First-principles data

Q: What does HISS+SOC give for the (100) surface of Ag2Sn [I4/mmm] (7.3 Å film)?
A: The E_vac − EF is 4.25 eV.